Q: What does r2SCAN+rVV10 give for a C atom (bonded to 3 H and C; 1.1 Å above the adsorbate-free surface's top heavy atom; one of 2 alike) of intact adsorbed SiH2(NEt2)2 on dried amorphous SiO2, with strained, exposed Si and 1.4 free OH per nm² (coverage 0.69 per nm²) (remark: one small patch, and a learned potential made the glass; the surface is metastable, as it has a lower form; at best metastable, as a reacted form is lower)?
A: The length of the C–H bond is 1.09 angstrom and the r(C-C) is 1.52 angstrom.